Computed values

Compound  Symmetry  Functional  Average ħω_LO [meV]
orthorhombic ClO₈PPr₄  Pmn2₁  r²SCAN  42
Y2Ti2O5Se2  I4/mmm  r²SCAN  64
CdZnSe2  R3m  r2SCAN+rVV10 and r2SCAN  28
monoclinic sodium tellurite (Na₂TeO₃)  P2₁/c  r²SCAN  48
monoclinic F₆MgSe  P2₁/c  r²SCAN  68
InGeO3  P-31m  r²SCAN  65
tetragonal magnesium cobalt hydride (Mg₂CoH₅)  P4/nmm  r²SCAN  45
Sr2Ca2Bi2S  I4/mmm  r2SCAN+rVV10 and r2SCAN  17
Zn2P2Se6  R-3  r2SCAN+rVV10 and r2SCAN  19
monoclinic PrS₆Y₃  P2₁/m  r²SCAN  39
W3Se4S2  P-6m2  r2SCAN+rVV10 and r2SCAN  32
rhombohedral AsInSeZn  R3m  r2SCAN+rVV10 and r2SCAN  28
orthorhombic BaCuScTe₃  Cmcm  r2SCAN+rVV10 and r2SCAN  22
chalcopyrite CaGeN₂  -  r²SCAN  64
rhombohedral S₈TiZr₃  R3̄m  r2SCAN+rVV10 and r2SCAN  35
tetragonal GeS₄Si  I4̄  r²SCAN  43
Ag2B2SeS3  C2  r²SCAN  36
orthorhombic disilicon dinitride oxide (Si₂ON₂)  Cmc2₁  r²SCAN  117
rhombohedral Cu₃S₃Y  R3̄  r²SCAN  34
w-boron nitride  P6₃mc  r²SCAN  161
cubic mercury pyroantimonate (Hg₂Sb₂O₇)  Fd3̄m  r²SCAN  55
rhombohedral InS₆Sc₃  R3  r²SCAN  44
LiYS2  R-3m  r²SCAN  44
monoclinic Ba₃In₂P₄  C2/c  r2SCAN+rVV10 and r2SCAN  27
trigonal As₂Cd₂Sr  P3̄m1  r2SCAN+rVV10 and r2SCAN  24
monoclinic AsFeSe  P2₁/c  r²SCAN  42
Nd2O2(O2)  C2/m  r²SCAN  61
pyrite-type MgSe₂  -  r²SCAN  36
hexagonal BaGeO₆Te  P6̄c2  r²SCAN  55
orthorhombic Ba₂Cu₂O₅  Pna2₁  r²SCAN  34
orthorhombic Al₈O₁₄Si  Pmc2₁  r²SCAN  91
orthorhombic AlBiO₃  Pcca  r²SCAN  46